When VPt3Zn2 (space group P4/mmm) is calculated with HSE06, the density of states within about 0.2 eV of the Fermi level is 0.381 states/eV per atom. We ran LDA on the (100) surface of Ag7Al3 (space group P-1) (7.8 Å film) (remark: doubtful) and found that its density of states within about 0.2 eV of the Fermi level is 0.285 states/eV per atom.